Computed values

cubic GaAs in F-43m, No. 216, B_Ga substitutional defect at a 30° Shockley partial with As core, Burgers vector 1/6⟨112⟩, line along ⟨110⟩, glide plane (111), core structure: glide set, with its core atoms paired along the line, one defect per 16.0 Å of line by HSE06 on r²SCAN geometries (remark: the same calculation in r2SCAN missed its lab check in Si) -> defect–dislocation interaction energy, attraction counted as positive, Fermi energy 0.12 eV above the valence band edge 0.33 eV, defect–dislocation interaction energy, attraction counted as positive, Fermi energy 0.93 eV above the valence band edge 0.33 eV
diamond cubic Si in Fd-3m, Bi on Si's site next to Te on Si's site, in its lowest form at each charge by DFT-r2SCAN (remark: the pair may not be bound) -> relaxation volume for q = +3, E_F at the VBM 29.9 Å³, relaxation volume ΔV_rel of the +3 charge state, Fermi energy at the conduction band edge 21.4 Å³, strain derivative of the defect formation energy, dE_f/dε, for biaxial tension in the (001) plane, q = +3, E_F at the VBM -229 meV/%, strain sensitivity of the defect formation energy under [110] uniaxial tensile stress, signed minimum over orientations (q = +3, Fermi level at VBM) -115 meV/%, max ∂E_form/∂ε for [110] uniaxial stress, tension positive, maximum taken over orientations, charge state q = +3, ε_F = VBM -100 meV/%
Si/Ti-terminated Ti₅Si₃(0001) with adsorbed cyclo-CH(SiI)CHCHCHCH by r²SCAN+rVV10//rev-vdW-DF2 (remark: the same calculation in rev-vdW-DF2 missed its lab check; run without spin, with rev-vdW-DF2's change with spin added; the program warned about an electronic state; some starts fell apart, so it may be short-lived) -> energy of formation from HI(g), SiH₄(g), CH₄(g) and H₂(g) 3.31 eV
a-In–Ga–Zn–O with cation ratio In:Ga:Zn = 2:3:1, O atom (bonded to 1 In and 2 Ga; 2.44 Å from the defect) at an O vacancy holding two H (charge 0; as two H on metals; the missing O was bonded to 1 In and 2 Ga; nearest metals In at 1.9 Å, Ga at 2.0 Å, Ga at 2.5 Å, Ga at 3.2 Å and Ga at 3.6 Å) by DFT-r2SCAN (remark: such values missed their lab check; a learned potential made the glass; includes a lasting rearrangement of the glass) -> ¹⁷O quadrupolar coupling constant C_Q 4.89 MHz, quadrupole asymmetry parameter η 0.12
neutral Re atom interacting with a neutral Tl atom in vacuum, lowest electronic state found, relative to the separate atoms by scalar-relativistic r²SCAN (remark: not checked against measurements) -> interaction energy at a separation of 1 Å 345.3 eV, interaction energy at a separation of 1.1 Å 220.0 eV
bare Ru(0001), band of the symmetric Ru-Mo stretch of Mo bonded to three Cl and four Ru (mixed with the motion of the slab's own bonds; Mo-Cl stretch of Cl bonded to Mo and Ru; one mode per cell) at the reacting site after the step MoCl4* → MoCl3* + Cl* (earlier: MoCl5 dissociates at its bond to Cl), 1.0 nm² cell by rev-vdW-DF2 (remark: the product may have lower forms) -> mean bond length ⟨r⟩ of the stretching bonds 2.245 Å
amorphous indium-zinc oxide (1:1 In:Zn), Zn atom (bonded to 4 O; 2.62 Å from the defect) at interstitial H (charge +1; as a hydroxyl; nearest metals Zn at 2.5 Å, Zn at 2.6 Å, Zn at 2.6 Å, In at 2.6 Å and In at 2.8 Å) by HSE06 on r²SCAN geometries (remark: such values missed their lab check; a learned potential made the glass) -> ⁶⁷Zn NMR quadrupolar coupling parameter C_Q 25.5 MHz
α-cristobalite SiO₂(101) surface with 2.4 OSi(CH3)3 and 2.4 OH groups per nm², surface Si atom (bonded to O and 2 C, and to O of the adsorbate; 1.4 Å below the adsorbate-free surface's top heavy atom) beside reacted SOCl2 (turned into CH3Cl2OS (with CH3 from the slab, on Si)), coverage 0.61 per nm² by r²SCAN ΔSCF on r²SCAN+rVV10 geometries (remark: its lab check passed, but had no case like this; one of several forms of this termination; other products may be lower) -> binding energy E_b of the silicon 2p3/2 level with respect to the vacuum level of the surface without adsorbates (calibrated to one measured line) 106.52 eV, Si 2p3/2 core-level shift with respect to the substrate line -1.32 eV, Si 2p3/2 BE shift from the substrate line (initial-state part only) -0.99 eV, final-state relaxation term in BE(Si 2p3/2) − BE(substrate Si 2p3/2) -0.33 eV
diamond-cubic Ge in Fd-3m, P on Ge's site next to interstitial O, at the measured lattice, charge +1, Cs symmetry, local vibrational mode: the 2nd highest of 4 by DFT-r2SCAN -> harmonic vibrational wavenumber 445 cm⁻¹, harmonic vibrational frequency (64-site supercell, single k-point) 442 cm⁻¹, harmonic wavenumber after ¹⁶O → ¹⁸O isotopic substitution of the defect's oxygen 436 cm⁻¹
unmodified aluminum (111), ordered monolayer of the thiol C12H10S (R-SH → RS* + ½ H2, R = biphenyl-4-yl) by optB88-vdW on rev-vdW-DF2 geometries (remark: this kind of calculation missed its lab check) -> surface density that minimises the energy per adsorbed molecule (3.63, 4.15 and 4.84 compared) 3.63 molecules/nm²
formation of SiI₂* and an adsorbed chlorine atom from SiClI₂* on silicon-terminated C49-type TiSi₂(021) (Miller indices for a < c < b) by harmonic transition-state theory on RPBE//rev-vdW-DF2 (remark: the surface itself rearranges; an adsorbate has partly split) -> log10 of the forward rate constant in s⁻¹ at 200 °C 6.6, log10 of the forward rate constant in s⁻¹ at 300 °C 7.8, log10 of the forward rate constant in s⁻¹ at 400 °C 8.6
amorphous HfO₂ with 6.7 OH groups/nm², surface O atom (bonded to H and Hf, and to Ta of the adsorbate; donating an H bond to O; level with the adsorbate-free surface's top heavy atom) beside the adsorbed product of the step O-H* + Ta(NMe2)5 → O-Ta(NMe2)4* + HNMe2, coverage 0.84 per nm² by r²SCAN ΔSCF on r²SCAN+rVV10 geometries (remark: its lab check passed, but had no case like this; one small patch, and a learned potential made the glass; the product may have lower forms) -> binding energy E_b of the oxygen 1s level with respect to the vacuum level of the surface without adsorbates (calibrated to one measured line) 535.63 eV, O 1s core-level shift with respect to the substrate line 1.28 eV, O 1s BE shift from the substrate line (initial-state part only) 0.60 eV, final-state relaxation term in BE(O 1s) − BE(substrate O 1s) 0.68 eV
the aqueous cleavage of the Si-C bond of Si(OH)-CH2 at a corner of the cage Si4(CH2)6, whose other corners bear H (a cluster model of SiC) by acid hydrolysis with H3O⁺, 3 further explicit waters, etchant at 1 mol/L, dissociative path by LC-ωPBE-D3(BJ)/SMD//B3LYP-D4 (remark: this method missed its lab check; no saddle was found, so a constrained structure stands in for it; probably too high, as the hydronium must stay beside the bond) -> ΔG_TS2 relative to the free reactants (Si-O bond forming, T = 25 °C) 87.2 kJ/mol
gas-phase dissociation La(iPr-fmd)3⁺ → La(iPr-fmd)2 + iPr-fmd⁺ (rearranged), iPr-fmd: N,N'-diisopropylformamidinato by ωB97M-V//ωB97X-D3(BJ) (remark: not checked against measurements) -> 0 K dissociation energy 3.98 eV
monolayer of MoS2, then modified (S replaced by 2 O: 5.7 per nm²), recoil ejection of SO3 from the surface, kick along the outward normal to the group SO3 as a whole with ligands that it shared with its neighbours, which has 1 S-O and 1 O-Mo bonds to the surface and whose S lies 0.71 Å below the highest atom, 1.40 nm² cell at 0 K by r²SCAN molecular dynamics (remark: not checked against measurements; may be off, as the trajectory didn't conserve energy well) -> kinetic energy left in the outward centre-of-mass motion of SO₃ once free of the surface, estimated for a recoil of 2.007 eV 0.20 eV
hexagonal MoTe₂ in P6₃/mmc, No. 194, mode I cleavage on (0001), 2H polytype, cut between atomic planes 3.52 Å apart, with Te outermost on both sides by r²SCAN+rVV10 (remark: on a k-mesh that may miss the band edges) -> theoretical bandgap at a rigid opening displacement of 0.15 Å 0.96 eV, theoretical bandgap at a rigid opening displacement of 0.3 Å 0.97 eV, theoretical bandgap at a rigid opening displacement of 0.45 Å 0.98 eV, theoretical bandgap at a rigid opening displacement of 0.6 Å 0.99 eV, theoretical bandgap at a rigid opening displacement of 0.74 Å 0.99 eV, theoretical bandgap at a rigid opening displacement of 0.8 Å 1.00 eV
unmodified nickel (111), ordered monolayer of the sulfonic acid C12H26O3S (R-SO3H → RSO3* + ½ H2, R = dodecyl), 3.21 molecules per nm², 1 per cell by rev-vdW-DF2 (remark: not checked against measurements) -> monolayer formation energy per molecule from the uncoated substrate and the vapor (negative values favorable) -1.98 eV, areal reaction energy ΔE/A (uncoated surface and gas as reference, ΔE < 0 favorable) -6.4 eV/nm², work function of the surface without the monolayer 5.38 eV
N migration in bulk fcc Ag by RPBE (remark: the same calculation in r2SCAN missed its lab check) -> energy difference between substitutional N and the most stable state of N there 0.52 eV, energy difference between interstitial N and the most stable state of N there 0.00 eV
3C-SiC in F-43m, No. 216, substitutional vanadium on the Si site, net spin 0 μB at charge +1 and 1 μB at charge 0 by DFT-r2SCAN (remark: this method missed its lab check) -> trap level E_t − E_v (+/0) 1.07 eV, trap depth E_c − E_t (+/0) 0.65 eV
(0001) surface of β-Si₃N₄ bearing 6.0 NH₂ and 6.0 NH per square nanometer, band of the rock of CH3 bonded to C (mixed with the rock of CH2 bonded to C and Ru; the lower in wavenumber of 2 such; 2 modes per cell) at the reacting site after the step Ru(dmbd)(CO)3 → Ru(dmbd)(CO)2* + CO (dmbd = 2,3-dimethylbutadiene), 1.5 nm² cell by r²SCAN+rVV10 (remark: the product may have lower forms) -> proportion of the band due to the named motion 55 %
H-covered AlN(0001)-2×2 with N adatoms, reaction B(C2H5)3(g) + H* → B(C2H5)2* + C2H6(g) (exchange with a surface group; the molecule's C atom bonds to the surface group's H atom, and the rest of the molecule stays on the surface) at a surface N adatom, 1.00 nm² cell by RPBE//r²SCAN+rVV10 (remark: not checked against measurements; a higher saddle may lie on the way) -> E_act, referenced to an intermediate 1.05 eV, ΔE‡ relative to separated reactants 0.95 eV, back-reaction barrier, largest climb from a minimum to a saddle point 1.34 eV
HfZrO4 in P21, Rh on Zr's site, an ordered alloy by DFT-HSE06 -> distance between Rh and its nearest neighbor O in the +3 charge state 1.93 Å, off-center displacement of Rh (charge state +3) 0.17 Å, distance between Rh and its nearest neighbor O in the +2 charge state 1.82 Å, off-center displacement of Rh (charge state +2) 0.36 Å, distance between Rh and its nearest neighbor O in the +1 charge state 1.80 Å, off-center displacement of Rh (charge state +1) 0.33 Å
O-substituted cubic BN (F-43m) ([O] = 1.3×10²¹ cm⁻³, 1.56% of N sites), periodic array of neutral dopants, at the undoped r2SCAN lattice, no spin-orbit coupling by LAK on r²SCAN geometries (remark: the same calculation in HSE06 missed its lab check) -> theoretical doping-induced band gap change between the host-like band edges -0.058 eV
the reaction SiH4* → SiH3* + H* on Si-terminated NiSi2(111) precovered with 15.6 Si per nm², 1.15 nm² cell by RPBE//rev-vdW-DF2 (remark: the reactant is unbound in this method, so this means little) -> transition-state energy relative to the adsorbed reactant 0.99 eV